DFT results

When the gas-phase reaction Al(CH3)2Cl → Al(CH3)2 + Cl is calculated with a collision-limit estimate on PBE0-D3(BJ) with Lindemann falloff (remark: not checked against measurements), the common logarithm of an upper bound to k in s⁻¹ at 300 °C, N2 bath gas at 100 Pa is -29.4.
We ran rev-vdW-DF2 on r²SCAN+rVV10 geometries on the reaction Ta-O + HF → Ta-F + H-O of one molecule with one Ta-O bond in a-Ta2O5 (at a typical 2.07 Å bond making Ta–O–Ta angles of 106° and 106°, target Ta bonded to 6 O, leaving O to 3 Ta) (remark: barely checked against measurements; a learned potential made the glass; other bonds change too; probably about 0.2 eV too low, to judge by coupled cluster on molecules; the search is unsure in glasses with a metal; the attacked bond doesn't fully break; a higher saddle may lie on the way) and found that its transition state energy ETS (referenced to the free gas and pristine glass) is 1.49 eV and its transition-state energy above the molecule's lowest state beside the bond is 1.59 eV.